DFT results

## freestanding (111)-oriented Hf0.5Zr0.5O2 thin film 8 cation layers thick, cut from the ferroelectric orthorhombic Pca2_1 phase, polar axis: c, ordering: alternate Hf/Zr planes, surface substitution: O → 2 F, count on each face: 4 per 45 Å² cell
r2SCAN+rVV10 results
remark: not checked against measurements; the k-mesh can miss a band edge
ionization energy (IE) at the face with negative polarization charge: 8.83 eV
electron affinity χ of the negatively poled surface: 6.32 eV
computed energy gap (counting any surface states): 2.51 eV

## inward migration of nitrogen at the Al/Rh-terminated (110) surface of RhAl, weakest-bound of 4 N adatoms per supercell (5.3 atoms/nm²), from its preferred subsurface site in the top 2.15 Å to its preferred site 2.15 to 4.3 Å below the surface, others still adsorbed
BEEF-vdW on rescaled rev-vdW-DF2 geometries results
remark: not checked against measurements; not the effective barrier, as the route passes a lower minimum that would trap the atom
saddle-point energy relative to the initial site, ZPE not included: 1.67 eV

## gas-phase dissociative ionization e⁻ + BMe2(NiPr2) → BMe(NiPr2) + CH3⁺ + 2 e⁻
B2GP-PLYP-D3(BJ)//ωB97X-D3(BJ) results
remark: not checked against measurements
thermochemical reaction threshold ΔE(0 K): 13.90 eV

## amorphous phase of In-Ga-Zn-O with 1:2:1 cation stoichiometry, O atom (bonded to 1 In, 1 Ga and 1 Zn; 2.90 Å from the defect) at an O vacancy holding one H (charge -1; as H on metal; the missing O was bonded to 1 In and 2 Ga; nearest metals Ga at 1.7 Å, Ga at 2.1 Å, Ga at 2.5 Å, In at 3.2 Å and In at 3.4 Å)
HSE06 on r2SCAN geometries results
remark: such values missed their lab check; a learned potential made the glass; metals trap two of the electrons, and in HSE06 such forms are almost never as stable as charge +1; includes a lasting rearrangement of the glass
¹⁷O C_Q: -3.82 MHz

## tetragonal BaTiO3 [P4mm], Ce on Ti's site
r2SCAN with HSE06 band edges results
remark: the perfect host is probably unstable at 0 K; not checked against measurements
sole stable charge state: 0.00 e

## gas-phase protonolysis of MeCpPtMe3 by HBr, giving Pt(CH3)3Br and MeCpH, MeCpH: 1-methylcyclopentadiene
transition-state theory with Eckart tunneling on r2SCAN-D4//ωB97X-D3(BJ) results
remark: the same calculation in ωB97M-V missed its lab check on rates
common logarithm of the high-pressure limiting rate coefficient in cm³ molecule⁻¹ s⁻¹ at 100 °C: -20.8
common logarithm of the high-pressure limiting rate coefficient in cm³ molecule⁻¹ s⁻¹ at 200 °C: -19.3
common logarithm of the high-pressure limiting rate coefficient in cm³ molecule⁻¹ s⁻¹ at 300 °C: -18.3
common logarithm of the high-pressure limiting rate coefficient in cm³ molecule⁻¹ s⁻¹ at 400 °C: -17.6

## Mg/Si co-substituted wurtzite AlN with cation-site fractions of 8.33% Mg and 8.33% Si, (0001) film, εxx = εyy = -2%, single SQS cell (Al40Mg4Si4N48), lowest unconstrained switching pathway found, 48 f.u. switched
r2SCAN+rVV10 results
remark: not checked against measurements
ferroelectric switching energy barrier: 90.0 meV per formula unit

## NH2/NH-terminated a-Si3N4 after NH2 → Br exchange at 0.9 sites/nm² (rearranged structure), surface unit cell of 1.16 nm²
rev-vdW-DF2//r2SCAN+rVV10 results
remark: one patch of a glass that a learned potential made; the starting surface has a lower form
change in vacuum level on surface modification, aligned to the potential in the slab interior: 0.23 eV

## B1 MgO, lithium-vacancy pair (LiMg–VO), charge 0, spin 1/2, about C4v symmetry, nucleus: Mg with 5 O at 2.03 to 2.09 Å, with the most spin
HSE06 results
remark: the isotropic part lacks core polarization
²⁵Mg Fermi contact term a_iso: -16.2 MHz
²⁵Mg axial hyperfine parameter b (A∥ = a + 2b): -1.76 MHz

## Pca2₁ ZrO2 with Al on 3.12% and V on 3.12% of the cation sites, stress-free, one SQS (Zr30AlVO64), homogeneous switching, polar layers become spacers and spacers become polar
r²SCAN results
remark: not checked against measurements
ferroelectric switching energy barrier: 17.4 meV per formula unit
ΔE between final and initial polarization states, E_final − E_initial, with dopants kept on their original sites: -3.2 meV per formula unit
switched charge density along c divided by two (Ps): 42.5 μC cm⁻²

## α-Al2O3 [No. 167], hafnium-hafnium pair (HfAl–HfAl), defect charge -1, electron spin 1/2, point symmetry close to Ci
HSE06 results
total net spin on aluminum atoms: 0.04 electrons
total net spin on hafnium atoms: 0.63 electrons
total net spin on oxygen atoms: 0.33 electrons

## fluorinated w-ZnO(10-10) (11.9 F/nm²), ligand transfer F* + Al(CH3)3 → CH3* + AlF(CH3)2, which hands CH3 to a top Zn atom (originally bonded to 4 F and 1 O; already with 1 CH3 in place of as many F; already 4.5 Å from its original site), surface unit cell of 1.34 nm²
r2SCAN+rVV10 results
remark: not checked against measurements; the surface is metastable, as it has a lower form
ΔE_min of the bound states found relative to the separated reactants: -2.32 eV
ΔE_reaction, most strongly bound state found to noninteracting products: 1.95 eV

## rutile-structured SnO2(110) after surface fluorination to 9.3 F/nm², reaction Sn* + 4 F* + 3 CH3OH(g) → Sn vacancy + SnF(OCH3)3(g) + 3 HF(g) at a top Sn atom (originally bonded to 5 O and 1 F), surface unit cell of 1.29 nm²
r2SCAN+rVV10 results
remark: this method missed its lab check on which materials etch; sensitive to the slab's thickness; the last uptake includes an O atom's return to its site
total reaction energy per atom removed: 6.80 eV

## IrO2 [No. 136], vacancy-assisted silicon migration, on the Ir sublattice, in a pair with one Ir vacancy
PBEsol on r2SCAN geometries results
remark: the same calculation in r2SCAN missed its lab check
activation energy of diffusion at a fixed vacancy concentration: 4.17 eV

## product complex of the gas-phase reaction Al(CH3CH(CH3)O)(CH3)2 + SiCl(OSiH3)3 → Al(CH3CH(CH3)O)(CH3)Cl + Si(CH3)(OSiH3)3, singlet; second reactant: a molecular model of a chloride; surface modeled: silica
ωB97X-D3(BJ) results
S_rel (298 K, 1 bar, separated reactants as zero): -251.3 J/(mol K)
length of the extra aluminum-oxygen bond connecting the two reaction partners: 1.85 Å
order of the additional aluminum-oxygen bond between the two reacting species from Mayer analysis: 0.64
length of the extra oxygen-silicon bond connecting the two reaction partners: 1.97 Å
order of the additional oxygen-silicon bond between the two reacting species from Mayer analysis: 0.52
sum of Hirshfeld charges on the atoms of the first reactant: 0.22 e

## BN [F-43m], B on N's site, net spin 2 μB at charge 0 and 1 μB at charge -1
r²SCAN results
remark: the spin is unsure; such barriers missed their lab check, and real ones can be far lower
Marcus barrier for conduction-band electron capture by the 0 charge state: 1.75 eV
activation barrier for capture of a hole at charge -1, Marcus model: 0.57 eV

## CTa [No. 225], vacancy-assisted lanthanum migration, at a Ta lattice site with a paired Ta vacancy, rich limits bounded by the pure elements or by spontaneously forming vacancies, no competing compounds included
r²SCAN results
remark: this method missed its lab check; diffusion in real samples may be far faster
diffusion activation energy at the equilibrium vacancy concentration under Ta-rich conditions: 7.48 eV
diffusion activation energy at the equilibrium vacancy concentration under C-rich conditions: 6.85 eV

## BH2OC(CF3)(CHC(CF3)(O))* → BHOC(CF3)(CHC(CF3)(O))* + H* on Ir(100)
rev-vdW-DF2 results
B-H separation at the saddle point for the dissociating bond: 1.63 Å
transition-state imaginary-mode wavenumber with immobile slab atoms, sign dropped: 355 cm⁻¹
net Bader charge of the adsorbate at the transition state: -0.93 e

## gaseous Ni(Me-amd)(HCOO), Me-amd: N,N'-dimethylacetamidinate
r2SCAN-D4//ωB97X-D3(BJ) results
remark: spin-contaminated
singlet–triplet energy difference (triplet minus singlet): 17.3 kJ/mol

## amorphous In-Ga-Zn oxide (In:Ga:Zn = 2:3:1), Ga atom (bonded to 4 O; 3.56 Å from the defect) at interstitial H (charge -1; as H on metal; nearest metals Zn at 1.7 Å, Zn at 2.0 Å, In at 2.4 Å, In at 2.8 Å and Ga at 3.6 Å)
HSE06 on r2SCAN geometries results
remark: such values missed their lab check; a learned potential made the glass; usually not the lowest form at this charge; includes a lasting rearrangement of the glass
C_Q(⁷¹Ga): -18.2 MHz

## Ni [No. 225], kink in the close-packed type-B ledge, whose riser is a triangular microfacet, on the (111) surface, unreconstructed kinked (13 15 7) surface with 7.1 Å terraces and a kink every 8.6 Å, mean over Ni sites with CN = 9 (r_cut = 2.94 Å)
PBEsol results
displacement Δz from the ideal bulk site along the outward normal of the vicinal surface: -0.02 Å
mean bond strain with respect to the bulk crystal: -0.7 %
εd − EF (occupied states only): -1.84 eV
local magnetic moment: 0.69 μ_B

## zinc-blende AsGa, gallium-nitrogen pair (GaAs–NAs), charge -2, Cs symmetry, local vibrational mode: the 3rd highest of 3
r²SCAN results
proportion of the vibrational mode's kinetic energy localised on the nitrogen of the defect: 0.94
vibration angle of the defect's N atom from a ⟨111⟩ direction: 12 deg

## monoclinic HfO2 [No. 14], mercury dopant on a hafnium site (HgHf), charge -1, spin 1/2, about C1 symmetry, nucleus: O with 2 Hf at 2.06 to 2.08 Å and 1 Hg at 2.21 Å, with the most spin
HSE06 results
PAW-sphere p spin population of the atom: 0.324 electrons

## F in place of one Ru atom 0.3 Å below the Ru(10-11) surface, F relaxes off the site
RPBE on rescaled rev-vdW-DF2 geometries results
remark: the same calculation in rev-vdW-DF2 missed its lab check on pure metals
reaction energy for substituting F for Ru, consuming HF(g) and yielding ½ H2(g) and Ru(s): 0.63 eV
segregation energy ΔE_seg referenced to a like site 4.4 Å beneath the surface (negative values favour this site): -4.06 eV